Calculated properties

With SevenNet-l3i5 (machine-learned potential), we obtain for Li₄Ge₄Ta₃NbO₂₀ (No. 6) a bulk modulus of 99 GPa. Calculations on LaYGeI₂ (No. 10) with PET-OMAD-S+D3(BJ) (machine-learned potential) yield a bulk modulus of 31 GPa. Calculations on In₂PSb (No. 31) with DFT-PBE yield a bulk modulus of 46 GPa. Calculations on In2GaPAs2 (Imm2) with DFT-PBEsol yield a bulk modulus of 60 GPa. With PET-OMat-S (machine-learned potential), we obtain for Cd6Se2STe3 (P31m) a bulk modulus of 40 GPa. With rigid-ion Morse (force field), we obtain for BaSrTiSnO₆ (No. 216) a bulk modulus of 160 GPa. With PBEsol+D3, we obtain for InGa₃Sb₄ (No. 38) a bulk modulus of 52 GPa. Calculations on InAl₄ (No. 139) with DFT-PBE yield a bulk modulus of 61 GPa. Calculations on NbMo₂Al (No. 40) with PET-MAD-S 1.6 (machine-learned potential) yield a bulk modulus of 177 GPa. Calculations on scandium aluminate (ScAlO₃) (No. 161) with rigid-ion Morse (force field) yield a bulk modulus of 211 GPa. As measured, ScAlO3 (GdFeO3-type perovskite, Pnma) has a bulk modulus of 218 GPa (isothermal, from high-pressure compression). With DFT-PBEsol, we obtain for Hf₂Si₂SeS (No. 99) a bulk modulus of 129 GPa. With PET-OMat-S (machine-learned potential), we obtain for HfGe₂Si₃N₈ (No. 8) a bulk modulus of 220 GPa.